DFT results

Compound, Space group, System, Theory, Result
Ti3Ni2Zn, P4/mmm, -, PET-OMat-S (machine-learned potential), lowest optical phonon frequency at Γ (imaginary shown as negative) 95.56 cm^-1
Ag2GaBiGeO6, "C2, no. 5", -, HSE06, theoretical energy band gap 3.45 eV
Sr2Lu2O5, "P4/mmm, no. 123", -, PBEsol, electron band mass 0.36 m_e
AgAuCu3In, P-3m1, P-3m1 order with 100% unlike pairs, HSE06, theoretical energy band gap 0.00 eV